First-principles data

ZrSiC2 in Pmm2 | rev-vdW-DF2 (remark: doubtful) | average electron speed at the Fermi level: 5.709 10⁵ m/s
Co2Ag2CuRh in C2/m | DFT (r2SCAN) | ΔEf: 0.2 eV/atom
Pd8SbP2 in C2/m, (100) in-plane biaxial strain of -1.5% | DFT (PBEsol) | V/N: 15 Å^3/atom
strontium vanadium fluoride (SrVF6) in R-3m | DFT (r2SCAN) | largest single-site spin moment (m_max): 0.962 μ_B
Mg2SiSe4 in P-3m1 | hybrid DFT (HSE06) | V/N: 23 Å^3/atom
C3Se8 in P-1, 0.5 GPa | rev-vdW-DF2 | computed energy band gap: 0.8 eV
1T-molybdenum disulfide in P-3m1, 2 GPa | r2SCAN+rVV10 | near-Fermi-level density of states (DOS, window half-width ≈ 0.2 eV): 0.413 states/eV per atom | average electron speed at the Fermi level: 4.062 10⁵ m/s
intermetallic Ba6NiCu in P-31c | vdW-DF2 | computed energy band gap: 0.0 eV
scandium indium aluminum oxide (ScInAl2O6) in P-3m1 | hybrid DFT (HSE06) | computed energy band gap: 4.6 eV
Mg2Ta3O8 in C2/m | DFT (PBEsol) | V/N: 12 Å^3/atom
Ag2ScAlSTe3 in P1 | hybrid DFT (HSE06) | electron band mass: 0.71 m_e
Cd5BeSe4Te2 in P3m1 | DFT (PBEsol) (remark: without LO-TO splitting) | top zone-centre optical mode: 511 cm-1
C5N4 in R3c, (11-20)-plane biaxial strain: +3%, cell clamped out of plane | HSE06+D3 | computed energy band gap: 7.7 eV
Kr in Fm-3m | r2SCAN+D3(BJ) | V/N: 46 Å^3/atom
cadmium aluminum telluride (Cd2Al2Te5) in P-3m1 | r2SCAN+D3(BJ) | directional harmonic mean hole mass ⟨1/mh*⟩⁻¹: 0.503 m_e
HfTi2Fe3Co3Ga3 in Imm2 | hybrid DFT (HSE06) | computed energy band gap: 1.0 eV
hafnium iron arsenide (HfFeAs) in P-62m | PBEsol+SOC (remark: not the ground state) | computed energy band gap: 0.0 eV
Na2TlAsO4 in I-42m, on the lattice of Na2TlPO4 | MS1 | computed smallest direct gap: 3.545 eV
calcium iron molybdenum oxide (Ca2FeMoO6) in P4/mmm, lattice fixed to that of Sr2FeMoO6 | PBEsol+DMFT | maximum dynamically screened moment of a d shell in the paramagnetic state: 4.494 μ_B | largest instantaneous d-shell magnetic moment: 4.554 μ_B
LaGa2 in P6/mmm, +1% uniaxial strain along [1-100] | hybrid DFT (HSE06) | near-Fermi-level density of states (DOS, window half-width ≈ 0.2 eV): 0.396 states/eV per atom | average electron speed at the Fermi level: 6.256 10⁵ m/s | ΔE vs. the undeformed cell: 1.191 meV atom⁻¹ | uniaxial stress σ (positive in tension): 1.562 GPa
AgHfNbC in P2/m | r2SCAN+SOC | near-Fermi-level density of states (DOS, window half-width ≈ 0.2 eV): 0.276 states/eV per atom
titanium chromium antimonide (Ti6CrSb2) in Amm2, uniaxial strain ∥ [001]: -2% | OFR2 | near-Fermi-level density of states (DOS, window half-width ≈ 0.2 eV): 0.968 states/eV per atom
Ge6SSe3Te2 in P3m1 | hybrid DFT (HSE06) | electron band mass: 0.25 m_e
Si2H2Cl4 in P2_1/c, 4 GPa | PBEsol+D3(BJ) | computed energy band gap: 4.2 eV